Simulation summary

transition state of the gas-phase oxidative addition Rh(C2H4)2(acac) + CH4 → RhH(C2H4)2(acac)(CH3), singlet path; acac: acetylacetonate / ωB97X-D3(BJ) / magnitude of the imaginary frequency 926 cm-1 / total Hirshfeld charge on the first reactant's atoms 0.08 e
a bilayer of GaSe-type Ga2SSe (S-Ga-Ga-Se from the bottom) on GaS in AbbA BaaB stacking, sites lettered from the bottom, anions in capitals, strained to a common lattice / r²SCAN+rVV10 (remark: not checked against measurements) / valence band maximum relative to the vacuum above (at 0.14 of the way from Γ to K) -5.928 eV / share of the valence band maximum on layer 1 from the bottom 52 % / share of the valence band maximum on layer 2 from the bottom 48 % / conduction band minimum relative to the vacuum above (at M) -3.620 eV / share of the conduction band minimum on layer 1 from the bottom 57 % / share of the conduction band minimum on layer 2 from the bottom 43 %
Si-doped wurtzite AlN with Si on 6.25% of cation sites and charge-compensating vacancies on 2.08% of cation sites, -1% biaxially strained (0001) film, disorder represented by a single Al44Si3N48 SQS, concerted polarization flip through the flat-layered hexagonal structure / HSE06 on r²SCAN+rVV10 geometries / calculated band gap (at the transition state) 4.67 eV
amorphous GaZnO_x (Ga/Zn = 1/5), O atom (bonded to 1 Ga and 3 Zn; 3.45 Å from the defect) at interstitial H (charge -1; as a hydroxyl; nearest metals Ga at 2.2 Å, Ga at 2.5 Å, Zn at 2.6 Å, Zn at 2.6 Å and Zn at 2.9 Å) / LAK on r²SCAN geometries (remark: such values missed their lab check; a learned potential made the glass; it may ionize in a larger cell; metals trap two of the electrons, and in HSE06 such forms are almost never as stable as charge +1) / quadrupole coupling C_Q of ¹⁷O -2.31 MHz
ZrO2 with the monoclinic P21/c structure and dual cation substitution by Ca (6.25%) and Ta (12.5%), fully relaxed, single Zr26Ta4Ca2O64 SQS / DFT (LDA) (remark: not checked against measurements) / energy relative to the polar Pca21 phase -51.1 meV per formula unit
MgO, B_Mg–Al_Mg, charge +1, spin 1/2, about Cs symmetry, nucleus: O with 6 Mg at 2.09 to 2.12 Å, 2.99 Å from the atom with the most spin / DD-PBE0 on HSE06 geometries / isotropic ¹⁷O hyperfine coupling a -6.07 MHz / axial ¹⁷O hyperfine coupling b (A∥ = a + 2b) -0.35 MHz / quadrupole coupling eQVzz/h of ¹⁷O 0.46 MHz / net spin on the atom (in its Voronoi cell) 0.002 electrons
amorphous In-Ga-Zn oxide (In:Ga:Zn = 2:3:1), O atom (neighbours Ga at 1.87 Å (which has 4 O), Ga at 1.93 Å (4 O), Ga at 1.94 Å (5 O); 2.69 Å from the defect) at an O vacancy (charge +2; the missing O was bonded to 1 In, 2 Ga and 1 Zn; nearest metals Zn at 2.2 Å, Ga at 2.3 Å, Ga at 2.3 Å, In at 2.5 Å and Ga at 3.3 Å) / r²SCAN with half a core hole (remark: such values missed their lab check; a learned potential made the glass; includes a lasting rearrangement of the glass) / shift of the onset of the O K-edge absorption (relative to the same atom without the defect) -0.75 eV / shift of the centroid of the O K-edge absorption (relative to the same atom without the defect) -0.32 eV
Si-H bond oxidation by H2O2 together with NH3 in water, with the SiH2(SiH3)-H cluster representing silicon, +3 explicit H2O, [etchant] = 1 mol/L, preassociated, alternative to the lowest path, single-step oxidation / LC-ωPBE-D3(BJ)/SMD//B3LYP-D4 (remark: this method missed its lab check) / Gibbs energy barrier at 25 °C (largest rise from the reactants or any minimum reached first) 134.7 kJ/mol
amorphous In-Ga-Zn oxide (In:Ga:Zn = 2:1:3), O atom (bonded to 1 In, 1 Ga and 1 Zn; 2.62 Å from the defect) at an O vacancy with one H 3.6 Å away (charge -1; as H on metal; the missing O was bonded to 1 In, 2 Ga and 1 Zn; the metals nearest to the vacant site are Ga at 1.3 Å, In at 1.7 Å, Zn at 2.7 Å, Ga at 3.1 Å and Zn at 3.3 Å) / HSE06 on r²SCAN geometries (remark: such values missed their lab check; a learned potential made the glass; metals trap two of the electrons, and in HSE06 such forms are almost never as stable as charge +1) / quadrupole coupling C_Q of ¹⁷O 4.78 MHz
CH3CH(CH3)N* dissociation to CH3CH(CH2)N* + H* on the CoSi2(110) surface exposing both Co and Si / optB88-vdW//rev-vdW-DF2 (remark: not checked against measurements) / reaction energy (each species adsorbed separately) 0.52 eV
pristine Cu2O(111), C atom (bonded to H and 2 C, and to Cu of the surface) of intact adsorbed hexafluoroacetylacetone (enol), at a coverage of 0.81/nm² / PBEsol ΔSCF on r²SCAN+rVV10 geometries (remark: not checked against measurements; another termination may be more stable; the surface is metastable, as it has a lower form; includes a rearrangement of the slab; at best metastable, as a reacted form is lower) / core-level C 1s binding-energy shift (relative to C bonded to H and 2 C in gaseous Hhfac) -2.12 eV
Si, Pt_Si–Al_Si, net magnetization 1 μB (q = 0), 0 μB (q = -1) / HISS (remark: the spin is unsure; such values missed their lab check) / emission width at 0 K (electron capture at charge 0) 0.13 eV / emission width at 0 K (hole capture at charge -1) 0.11 eV
CoO2Pt (space group R-3m), delafossite structure, in shear on (0001) along [0-110], other stresses relaxed / DFT-PBEsol (remark: not checked against measurements) / engineering shear strain at the peak stress 35 %
BP (F-43m) with Si on 1.56% of the P sites (6.7×10²⁰ cm⁻³), periodic array of neutral dopants, at the undoped r2SCAN lattice, no spin-orbit coupling / DFT-r2SCAN (remark: not checked against measurements) / Fermi level below the valence band edge (undoped host with as many holes in jellium) 0.229 eV
anatase TiO2 with 2 Al for Ti and 1 O vacancy in 32 formula units, lowest arrangement found, stress-free, space group C2/m, the ideal anatase cell's axes a ≤ b / DFT (LDA) (remark: not checked against measurements) / lattice constant a 3.719 Å / lattice constant b 3.764 Å / lattice constant c 9.491 Å / volume per formula unit 33.22 Å³ / largest deviation of a cell angle from 90° 0.3 degrees
amorphous In-Ga oxide (In:Ga = 2:1), In atom (bonded to 6 O at 2.10 to 2.45 Å), defect-free, quenched sample 7 / r²SCAN with semicore states (remark: such values missed their lab check, which had only other elements; a learned potential made the glass) / quadrupole coupling C_Q of ¹¹⁵In 261 MHz
amorphous In-Zn oxide (In:Zn = 1:2), O atom (bonded to 1 In and 3 Zn; 2.74 Å from the defect) at interstitial H (charge -1; as a hydroxyl; nearest metals Zn at 2.3 Å, Zn at 2.4 Å, In at 2.8 Å, Zn at 3.0 Å and In at 3.0 Å) / LAK on r²SCAN geometries (remark: such values missed their lab check; a learned potential made the glass; it may ionize in a larger cell; metals trap two of the electrons, and in HSE06 such forms are almost never as stable as charge +1) / quadrupole coupling C_Q of ¹⁷O 2.70 MHz
hydroxylated α-cristobalite SiO2(101) (single silanols, 4.9 OH/nm²), band of the bend of OH bonded to Hf and Si (mixed with the Si-O stretch of OH bonded to Si; one mode per cell) at the reacting site before the step O-Hf(OMe)3* → O-HfH(OMe)2* + H2C=O (earlier: Hf(OMe)4 monomer binds at O-H and loses OMe as MeOH), slab model with a cell area of 1.6 nm² / DFT-PBEsol (remark: such values missed their lab check in r2SCAN+rVV10) / harmonic wavenumber 923 cm-1
amorphous form of AlF3, ligand transfer F* + Sn(acac)2 → acac* + SnF(acac), which hands acac to a top Al atom (originally bonded to 5 F), in-plane supercell area: 1.39 nm2 / HSE06-D3(BJ)//r²SCAN+rVV10 (remark: r2SCAN+rVV10 missed its lab check on barriers; a higher saddle may lie on the way; a lower path may exist; one site of one small amorphous model; the barrier may be largely the molecule's release from another site; the saddle may be that of another motion) / activation barrier (from the adsorbed state) 2.37 eV / transition-state energy (relative to the separated reactants) 0.04 eV / reverse barrier (from the adsorbed products) 1.48 eV
zincblende ZnS(110) surface with one H2S adsorbed per surface Zn atom and 1/3 of the molecules dissociated to SH + H, band of the wag of SH2 bonded to Zn (mixed with the rock of SH2 bonded to Zn; the lower in wavenumber of 2 such; one mode per cell) at the reacting site after the step S-H* + SiMe3(NMe2) → S-SiMe3* + HNMe2, slab model with a cell area of 1.2 nm² / r²SCAN+rVV10 (remark: the product may have lower forms) / share of the named motion in the band 71 %
amorphous GaZnO_x (Ga/Zn = 2/1), Zn atom (bonded to 4 O at 1.86 to 2.17 Å), quenched, defect-free, sample ID 5 / r²SCAN with semicore states (remark: such values missed their lab check; a learned potential made the glass) / quadrupole coupling C_Q of ⁶⁷Zn 35.5 MHz
nitrogen outdiffusion at silicon-terminated tetragonal WSi2(112), least strongly bound atom of the N adlayer (4.8 nm⁻², 4 per cell), from its lowest-energy site within 2.15 Å below the surface to its lowest-energy adsorption site, other adatoms remaining on the surface / BEEF-vdW + harmonic transition-state theory on rescaled rev-vdW-DF2 geometries and vibrations (remark: not checked against measurements; the saddle leads to a state with a displaced host atom) / log10 of the rate constant in s⁻¹ (200 °C) 11.2 / log10 of the rate constant in s⁻¹ (300 °C) 11.5 / log10 of the rate constant in s⁻¹ (400 °C) 11.7
hexagonal wurtzite CdSe (P6₃mc) containing 4.9×10²⁰ Cl per cm³ on Se sites, 2.78% of them, without spin-orbit coupling, r2SCAN+rVV10 cell size and shape kept as before doping, periodically spaced neutral dopants / LAK on r²SCAN geometries (remark: not checked against measurements) / number of free electrons per dopant 1
one C atom on free-standing monolayer h-BN with a four-atom hole (one B and its three neighbours) / r²SCAN+rVV10 (remark: r2SCAN+rVV10 missed the one such barrier measured; bonds of the sheet break open; the top is no saddle, but the path's highest minimum; only between two bound sites, not for getting free; leaving the opening costs more) / barrier to pass through the sheet from where it lands 0.00 eV